thermal ALD of Pt on Pt(111) from PtF6, then CH3CH2OH, doses: 10 Pa for 2 s then 100 Pa for 10 s, with 5 s purges by a mean-field microkinetic model on rev-vdW-DF2 (worse than guessing on published processes) (remark: this model missed its lab check; etching, with solid C favoured; that may be false, as this functional puts deposition too far uphill) -> net Pt GPC at 400 °C -2.5 atoms/nm²